Simulation summary

| crystal | case | functional | remark | result |
|---|---|---|---|---|
| amorphous InGaZnO4 (cooled at 3 K/ps) | Ga atom (bonded to 5 O; 3.99 Å from the defect) at an O vacancy with one H 2.3 Å away (charge -1; as H on metal; the missing O was bonded to 2 In and 1 Ga; the metals nearest to the vacant site are Ga at 1.4 Å, In at 1.8 Å, In at 2.2 Å, Ga at 3.3 Å and Zn at 3.5 Å) | HSE06 on r²SCAN geometries | such values missed their lab check; a learned potential made the glass; metals trap two of the electrons, and in HSE06 such forms are almost never as stable as charge +1 | C_Q (e²qQ/h) of ⁷¹Ga -10.8 MHz |
| amorphous In-Ga-O with In:Ga = 1:1 | Ga atom (bonded to 6 O; to 4 O without the defect; 3.82 Å from the defect) at an O vacancy (charge 0; the missing O was bonded to 1 In and 2 Ga; nearest metals In at 1.3 Å, Ga at 1.6 Å, In at 3.5 Å, Ga at 3.5 Å and Ga at 3.5 Å) | LAK on r²SCAN geometries | such values missed their lab check; a learned potential made the glass; includes a lasting rearrangement of the glass | C_Q (e²qQ/h) of ⁷¹Ga 8.9 MHz |
| amorphous Ga-Zn-O with Ga:Zn = 1:1 | Ga atom (bonded to 4 O; 3.06 Å from the defect) at interstitial H (charge -1; as H on metal; nearest metals Zn at 1.6 Å, Zn at 1.8 Å, Ga at 3.1 Å, Ga at 3.1 Å and Zn at 3.3 Å) | DFT-r2SCAN | such values missed their lab check; a learned potential made the glass; usually not the lowest form at this charge | C_Q (e²qQ/h) of ⁷¹Ga -15.9 MHz; EFG asymmetry parameter η 0.41 |
| amorphous multicomponent oxide with In, Ga and Zn cations in a mole ratio of 1:4:1 | Ga atom (bonded to 4 O; 2.28 Å from the defect) at an O vacancy (charge +2; the missing O was bonded to 3 Ga; nearest metals Ga at 1.7 Å, Ga at 2.3 Å, Ga at 2.3 Å, Ga at 3.4 Å and Ga at 3.6 Å) | DFT-r2SCAN | such values missed their lab check; a learned potential made the glass | C_Q (e²qQ/h) of ⁷¹Ga 28.3 MHz; EFG asymmetry parameter η 0.39 |
| amorphous In-Ga-O with In:Ga = 1:5 | Ga atom (bonded to 5 O; 2.21 Å from the defect) at an O vacancy (charge 0; the missing O was bonded to 3 Ga; nearest metals Ga at 1.4 Å, Ga at 1.8 Å, Ga at 2.2 Å, Ga at 3.4 Å and Ga at 3.4 Å) | HSE06 on r²SCAN geometries | such values missed their lab check; a learned potential made the glass | C_Q (e²qQ/h) of ⁷¹Ga -26.3 MHz |
| amorphous multicomponent oxide with In, Ga and Zn cations in a mole ratio of 3:2:1 | Ga atom (bonded to 5 O; 3.70 Å from the defect) at an O vacancy holding one H (charge +1; as H on metal; the missing O was bonded to 2 In and 1 Ga; nearest metals Ga at 1.8 Å, In at 2.2 Å, In at 2.3 Å, In at 3.6 Å and Ga at 3.7 Å) | HSE06 on r²SCAN geometries | such values missed their lab check; a learned potential made the glass | C_Q (e²qQ/h) of ⁷¹Ga 16.1 MHz |
| amorphous In-Ga-Zn oxide (In:Ga:Zn = 1:3:2) | Ga atom (bonded to 5 O; 3.63 Å from the defect) at interstitial H (charge -1; as a hydroxyl; nearest metals Ga at 2.3 Å, Zn at 2.5 Å, Zn at 3.0 Å, In at 3.2 Å and Zn at 3.4 Å) | LAK on r²SCAN geometries | such values missed their lab check; a learned potential made the glass; metals trap two of the electrons, and in HSE06 such forms are almost never as stable as charge +1 | C_Q (e²qQ/h) of ⁷¹Ga -20.3 MHz |
| amorphous Ga-Zn oxide (Ga:Zn = 5:1) | Ga atom (bonded to 4 O; 3.07 Å from the defect) at interstitial H (charge +1; as a hydroxyl; nearest metals Ga at 2.3 Å, Ga at 2.5 Å, Zn at 2.6 Å, Ga at 2.6 Å and Zn at 3.1 Å) | LAK on r²SCAN geometries | such values missed their lab check; a learned potential made the glass | C_Q (e²qQ/h) of ⁷¹Ga -20.1 MHz |
| amorphous Ga-Zn-O with Ga:Zn = 2:1 | Ga atom (bonded to 4 O; 3.43 Å from the defect) at an O vacancy (charge 0; the missing O was bonded to 2 Ga and 2 Zn; nearest metals Ga at 1.6 Å, Ga at 1.8 Å, Zn at 2.5 Å, Zn at 2.6 Å and Zn at 2.8 Å) | DFT-r2SCAN | such values missed their lab check; a learned potential made the glass | C_Q (e²qQ/h) of ⁷¹Ga 10.6 MHz; EFG asymmetry parameter η 0.58 |
| amorphous In-Ga-Zn oxide (In:Ga:Zn = 2:1:3) | Ga atom (bonded to 4 O; 3.73 Å from the defect) at an O vacancy (charge +2; the missing O was bonded to 2 In and 1 Zn; nearest metals In at 2.3 Å, In at 2.5 Å, Zn at 2.8 Å, Ga at 2.9 Å and Ga at 3.0 Å) | LAK on r²SCAN geometries | such values missed their lab check; a learned potential made the glass | C_Q (e²qQ/h) of ⁷¹Ga -13.6 MHz |
| amorphous In-Ga-O with In:Ga = 1:2 | Ga atom (neighbours O at 1.86, 1.88 and 1.94 Å; H at 1.54 Å; nearest metal Ga at 3.12 Å; 1.54 Å from the defect) at interstitial H (charge -1; as H on metal; nearest metals Ga at 1.5 Å, Ga at 2.5 Å, Ga at 3.0 Å, Ga at 3.1 Å and Ga at 3.3 Å) | HSE06 on r²SCAN geometries | such values missed their lab check; a learned potential made the glass; usually not the lowest form at this charge | C_Q (e²qQ/h) of ⁷¹Ga -33.1 MHz; EFG asymmetry parameter η 0.82 |
| amorphous multicomponent oxide with In, Ga and Zn cations in a mole ratio of 2:3:1 | Ga atom (bonded to 5 O; 3.75 Å from the defect) at an O vacancy (charge +2; the missing O was bonded to 1 In and 2 Ga; nearest metals In at 2.0 Å, Ga at 2.3 Å, Ga at 2.5 Å, Ga at 3.5 Å and Ga at 3.7 Å) | DFT-r2SCAN | such values missed their lab check; a learned potential made the glass; includes a lasting rearrangement of the glass | C_Q (e²qQ/h) of ⁷¹Ga 29.1 MHz; EFG asymmetry parameter η 0.41 |
| Ga<sub>2</sub>O<sub>3</sub> in the amorphous phase | Ga atom (bonded to 6 O at 1.94 to 2.19 Å), defect-free, quenched sample 6 | LAK on r²SCAN geometries | such values missed their lab check; a learned potential made the glass | C_Q (e²qQ/h) of ⁷¹Ga 15.9 MHz |
| amorphous Ga-Zn-O with Ga:Zn = 1:2 | Ga atom (bonded to 4 O at 1.81 to 1.90 Å), defect-free, quenched sample 4 | LAK on r²SCAN geometries | such values missed their lab check; a learned potential made the glass | C_Q (e²qQ/h) of ⁷¹Ga 19.2 MHz |